According to r²SCAN, monoclinic intermetallic PaUCo2 (C2) has a Fermi velocity v_F of 2.18 10⁵ m/s.

At the HSE06 level, rhombohedral calcium lead titanium oxide (CaPbTi2O6) (R3) shows a computed band-gap energy of 3.42 eV.

According to LDA, orthorhombic barium calcium titanium oxide (Ba2CaTi3O9) (Pmm2) has a net spin moment of 0.00 μB/atom.

At the r2SCAN+rVV10 level, orthorhombic intermetallic K2AgBi (Cmcm) shows a m_e* of 0.24 m0.

According to HSE06, NH4Cl3 (P-42m) has a computed min. direct gap of 3.14 eV.

According to r2SCAN+D4, trigonal MoTaSe3Br (P3m1) has a smallest principal effective mass of holes of 0.83 m0, a splitting between the top two valence bands at the VBM of 0.98 eV and a mean in-plane effective mass of holes m_h* of 0.83 m0.

At the PBEsol level, tetragonal scandium beryllium boride (Sc3Be4B4) (I4/mmm) (remark: the magnetic order is undecided) shows a maximum local magnetic moment of 0.07 μ_B, a μ_0M of 0.03 T, an absolute value of the spin polarization at E_F of 59 % and a magnetic energy difference ΔE = E_other − E_FM (lowest-energy other order) of 3 meV per magnetic atom.

At the r²SCAN level, monoclinic Zn2NH2F3 (Cm) shows an optical permittivity ε_opt of 2.49.